Simulation summary

r²SCAN gives interstitial B at the RuAl(110)/N-terminated TiN(111) interface (one solute atom per 1.64 nm², matched at 13:21 surface cells, rotated by 11.3°, TiN strained by 1.7% and -1.2%) (remark: this method missed its lab check; an idealized interface, with no sites tried inside the TiN; the host has moments that may be an artifact) a Rice-Wang ΔW_sep per solute, solute retained on the cleaved TiN surface (< 0 embrittling) of -1.95 eV and a change in work of separation per unit area, solute on the TiN fracture surface of -0.19 J m-2.

r²SCAN predicts that W at the Ir(111)/TiN(111) coincidence interface with Ti-terminated TiN (one solute atom per 1.02 nm², matched at 16:13 surface cells, rotated by 13.9°, TiN strained by 0.8% and 0.8%) (remark: this method missed its lab check; an idealized interface, with no sites tried inside the TiN; the conductor would break within itself first) has a Rice-Wang ΔW_sep per solute, solute retained on the cleaved TiN surface (< 0 embrittling) of 3.98 eV and a change in work of separation per unit area, solute on the TiN fracture surface of 0.62 J m-2.